Compound  Symmetry  Method  Energy separation to the next valence band of the same spin [eV]
InAl2CrSe6  C2/c  r2SCAN meta-GGA  0.00
Cs<sub>2</sub>UTeI<sub>5</sub>  I4mm  r2SCAN+U  0.00
K3Ru2O6  R3  r2SCAN meta-GGA  0.00
BaMg2MnH8  P4_2/mmc  r2SCAN meta-GGA  0.06